Calculated properties

vacuum-separated HfO2 (-101) slab containing 4 cation layers and constructed from the monoclinic structure (space group P21/c), clean surface by HSE06 on r2SCAN+rVV10 geometries (remark: not checked against measurements; the film left that phase as it relaxed, and what it became depends on the search; the k-mesh can miss a band edge) => average ionization potential of the two surfaces 7.42 eV, electron affinity averaged over both surfaces 1.69 eV, calculated band-gap energy (counting any surface states) 5.7 eV
vacuum-separated ZrO2 (110) slab containing 6 cation layers and constructed from the monoclinic structure (space group P21/c), clean surface by one-shot HSE06 on r2SCAN+rVV10 orbitals and geometries (remark: not checked against measurements; the k-mesh can miss a band edge) => average ionization potential of the two surfaces 6.82 eV, electron affinity averaged over both surfaces 1.48 eV, calculated band-gap energy (counting any surface states) 5.3 eV
unsupported (111) nanosheet comprising 2 cationic layers of orthorhombic Pbcn-Hf0.5Zr0.5O2, 4.9 x 5.7 x 5.2 Å reference cell for hkl, interleaved Hf and Zr planes, uncovered surfaces by HSE06 on r2SCAN+rVV10 geometries (remark: not checked against measurements; the film left that phase as it relaxed, and what it became depends on the search; the k-mesh can miss a band edge) => average ionization potential of the two surfaces 7.89 eV, electron affinity averaged over both surfaces 2.24 eV, calculated band-gap energy (counting any surface states) 5.7 eV
a free-standing (110) film of 4 cation layers cut from rutile (P42/mnm) TiO2, at +2% biaxial strain, bare by one-shot HSE06 on r2SCAN+rVV10 orbitals and geometries (remark: not checked against measurements; the k-mesh can miss a band edge) => average ionization potential of the two surfaces 8.29 eV
unsupported (11-20) nanosheet of 10 cation layers taken from the wurtzite polymorph of AlN (P6_3mc), -2% equibiaxial strain, adsorbate-free by one-shot HSE06 on r2SCAN+rVV10 orbitals and geometries (remark: this method missed its lab check; the k-mesh can miss a band edge) => ionisation potential from the bulk valence band maximum averaged over the two faces 6.63 eV
(110) slab in vacuum with 16 cation layers cleaved from bulk rock-salt ZnO (space group Fm-3m), clean surface by r2SCAN+rVV10 (remark: the same calculation in HSE06 missed its lab check; the k-mesh can miss a band edge) => ionisation potential from the bulk valence band maximum averaged over the two faces 5.63 eV
a free-standing (-201) film of 8 cation layers cut from θ (C2/m) Al2O3, indexed on a 11.8 × 2.9 × 5.6 Å cell, bare by r2SCAN+rVV10 (remark: the same calculation in HSE06 missed its lab check; the k-mesh can miss a band edge) => ionisation potential from the bulk valence band maximum averaged over the two faces 8.29 eV
a free-standing (-111) film of 6 cation layers cut from monoclinic (P21/c) Hf0.5Zr0.5O2, Hf and Zr in alternate planes, bare, doped with 1 Ge for Hf per 44 Å² cell, dopants in the middle layers by one-shot HSE06 on r2SCAN+rVV10 orbitals and geometries (remark: not checked against measurements; the k-mesh can miss a band edge) => average ionization potential of the two surfaces 7.58 eV, electron affinity averaged over both surfaces 2.74 eV, calculated band-gap energy (counting any surface states) 4.8 eV
freestanding rutile-type SnO2 (P42/mnm) nanosheet with (100) faces and a thickness of 6 cation layers, 2×1 in-plane cell, uptake of 1 NH3 per face per 30 Å² by r2SCAN+rVV10 (remark: the same calculation in HSE06 missed its lab check; sensitive to the arrangement of H; the k-mesh can miss a band edge) => ionisation potential from the bulk valence band maximum averaged over the two faces 6.29 eV
a free-standing (101) film of 6 cation layers cut from tetragonal (P42/nmc) ZrO2, indexed on a 3.6 × 3.6 × 5.2 Å cell, bare, doped with 1 La for Zr and 1 interstitial H per 45 Å² cell, dopants in the second cation layer by r2SCAN+rVV10 (remark: not checked against measurements; the k-mesh can miss a band edge) => ionisation energy at the face closer to the dopants 7.02 eV, far-side ionization potential (IP) 7.01 eV, dopant-side electron affinity 2.95 eV, depth of the conduction band minimum below the vacuum level of the far face 2.94 eV, calculated band-gap energy (counting any surface states) 4.1 eV
substrate-free alpha-Ga2O3 film (R-3c corundum) with (0001) orientation and 5 layers of cations, indices based on a 5.0 × 5.0 × 13.4 Å unit cell, bare surfaces by r2SCAN+rVV10 (remark: the same calculation in HSE06 missed its lab check; the k-mesh can miss a band edge) => ionisation potential from the bulk valence band maximum averaged over the two faces 7.26 eV
vacuum-separated HfO2 (-111) slab containing 6 cation layers and constructed from the monoclinic structure (space group P21/c), bare, doped with 1 La for Hf and 1 F for O per 44 Å² cell, dopants in the outermost cation layer by r2SCAN+rVV10 (remark: not checked against measurements; the k-mesh can miss a band edge) => ionisation energy at the face closer to the dopants 5.85 eV, far-side ionization potential (IP) 6.84 eV, dopant-side electron affinity 1.69 eV, depth of the conduction band minimum below the vacuum level of the far face 2.69 eV, calculated band-gap energy (counting any surface states) 4.2 eV
freestanding rutile-type GeO2 (P42/mnm) nanosheet with (110) faces and a thickness of 3 cation layers, clean surface by HSE06 on r2SCAN+rVV10 geometries (remark: this method missed its lab check; the k-mesh can miss a band edge) => ionisation potential from the bulk valence band maximum averaged over the two faces 9.42 eV
a free-standing (001) film of 6 cation layers cut from polar orthorhombic (Pca21) HfO2, polar axis c, 1×2 cell, with 2 × (OH⁻ added on the positive face and H⁺ added on the negative face), doped with 1 Ca for Hf and 1 O vacancy per 52 Å² cell, dopants in the middle layers by one-shot HSE06 on r2SCAN+rVV10 orbitals and geometries (remark: not checked against measurements; sensitive to the arrangement of H; the k-mesh can miss a band edge) => ionization energy at the positive polar face 7.43 eV, IE of the P⁻ face 7.79 eV, electron affinity of the positive polar surface 1.97 eV, electron affinity of the negative polar surface 2.34 eV, calculated band-gap energy (counting any surface states) 5.5 eV
freestanding (001)-oriented Hf0.5Zr0.5O2 thin film 6 cation layers thick, cut from the ferroelectric orthorhombic Pca2_1 phase, polar axis c, Hf and Zr in alternate planes, 1×2 cell, with 2 × (OH⁻ added on the positive face and H⁺ added on the negative face), doped with 1 Si for Hf per 53 Å² cell, dopants in the outermost cation layer at the polarization's negative face by one-shot HSE06 on r2SCAN+rVV10 orbitals and geometries (remark: not checked against measurements; includes a lasting rearrangement of the host; sensitive to the arrangement of H; the k-mesh can miss a band edge) => ionization energy at the positive polar face 7.54 eV, IE of the P⁻ face 7.92 eV, electron affinity of the positive polar surface 2.19 eV, electron affinity of the negative polar surface 2.57 eV, calculated band-gap energy (counting any surface states) 5.3 eV